DFT results

ZrTi4N(001) [C2/c], top layer a half-occupied layer of Zr, then Ti by r2SCAN → vertical relaxation of surface zirconium (negative towards the centre of the slab) -0.21 Å
α-gallium oxide(0001) [R-3c], top layer Ga, then 3 O by r2SCAN → vertical relaxation of surface gallium (negative towards the centre of the slab) -0.70 Å
cubic scandium oxide(201), top layer O, then Sc, ScO2, 2 O and O by r2SCAN → vertical relaxation of surface oxygen (negative towards the centre of the slab) -0.08 Å
TlSn2Br5 [I4/mcm], (001) surface, ending in half a plane of Tl over 2 Br by r²SCAN+rVV10 → vertical relaxation of surface thallium (negative towards the centre of the slab) -0.41 Å
MgNi2O3(O2) [Cmcm], (021) facet, top layer a half-occupied layer of Ni, then a half-occupied layer of Mg, a half-occupied layer of O, a half-occupied layer of O, a half-occupied layer of O, a half-occupied layer of O, a half-occupied layer of Mg, a half-occupied layer of Ni and O by r2SCAN → vertical relaxation of surface nickel (negative towards the centre of the slab) -0.11 Å
Ge4Te3S [P2/c], (010) surface, ending in Te over Te and 2 Ge by r²SCAN+rVV10 → vertical relaxation of surface tellurium (negative towards the centre of the slab) 0.07 Å
Cs3Cr2Cl9 [P63/mmc], (10-10) surface, ending in half a plane of Cs over Cl by r²SCAN+U+rVV10 → vertical relaxation of surface cesium (negative towards the centre of the slab) -0.08 Å
PdAuF4(001) [C2/c], top layer a half-occupied layer of Au, then F by r2SCAN → vertical relaxation of surface gold (negative towards the centre of the slab) -0.60 Å
cadmium germanium nitride(001) [I-42d], top layer a half-occupied layer of N, then CdGe by r2SCAN → vertical relaxation of surface nitrogen (negative towards the centre of the slab) -0.08 Å
Sc2(HPO3)3(10-10) [P63/m], top layer H, then P by r2SCAN → vertical relaxation of surface hydrogen (negative towards the centre of the slab) -0.69 Å
SrInSn(0001) [P63/mmc], top layer a half-occupied layer of Sr, then Sn by r2SCAN → vertical relaxation of surface strontium (negative towards the centre of the slab) -0.46 Å
C8H10K4O13(001) [C2], top layer H, then KO2 by r²SCAN+rVV10 → vertical relaxation of surface hydrogen (negative towards the centre of the slab) 0.04 Å